rev-vdW-DF2 run on Ba4Si2Se3S5 (space group P1, No. 1) (remark: doubtful: it includes the strain energy of another functional's geometry) finished: mixing energy relative to Ba2SiSe4 and Ba2SiS4 in the P21/m structure = 17.79 meV atom⁻¹